Computed values

crystal  symmetry  functional  remark  result
tetragonal YPd2In2  P4/nmm  DFT (r2SCAN)  -  Bader partial charge averaged over Y sites 1.76 e; Bader partial charge averaged over Pd sites -0.98 e; Bader partial charge averaged over In sites 0.10 e
rhombohedral K3CeSm3S8  R-3m  r2SCAN+rVV10  4f levels left out  E above hull 34 meV atom⁻¹; density ρ 3.77 g/cm3
orthorhombic Ba2HCl3  Ibam  r2SCAN+rVV10  -  hole effective mass along a 2.3 m0; hole mass parallel to the c-axis 8.8 m0; hole effective mass along the b axis 32 m0
orthorhombic Au2CuSi  Imm2  DFT (r2SCAN)  -  5d orbital population per Au atom (occupied states) 9.7; centre of gravity of the occupied Au 5d states with respect to the Fermi energy -5.05 eV; 3d orbital population per Cu atom (occupied states) 9.8; centre of gravity of the occupied Cu 3d states with respect to the Fermi energy -3.02 eV; 3p orbital population per Si atom (occupied states) 3.1; centre of gravity of the occupied Si 3p states with respect to the Fermi energy -4.32 eV
trigonal Sr2Ni3  P-3m1  r2SCAN+rVV10  -  shear modulus μ 18.2 GPa; Young's modulus 47.6 GPa; Poisson coefficient 0.31; density ρ 4.74 g/cm3; bulk modulus 37.2 GPa; universal anisotropy index (5G_V/G_R + K_V/K_R − 6) 8.5
orthorhombic Ta3Rh2Pt3  Immm  DFT (r2SCAN)  -  5d orbital population per Ta atom (occupied states) 3.9; centre of gravity of the occupied Ta 5d states with respect to the Fermi energy -2.95 eV; 4d orbital population per Rh atom (occupied states) 8.2; centre of gravity of the occupied Rh 4d states with respect to the Fermi energy -3.02 eV; 5d orbital population per Pt atom (occupied states) 8.8; centre of gravity of the occupied Pt 5d states with respect to the Fermi energy -4.25 eV
ErNiO3 perovskite  P2_1/c  hybrid DFT (HSE06)  4f levels left out  calculated E_g 1.16 eV
double perovskite Ba2HoRuO6  -  DFT (r2SCAN)  -  mean atoms-in-molecules (AIM) basin volume for Ba 22.3 Å³; mean atoms-in-molecules (AIM) basin volume for Ho 12.3 Å³; mean atoms-in-molecules (AIM) basin volume for Ru 9.6 Å³; mean atoms-in-molecules (AIM) basin volume for O 13.0 Å³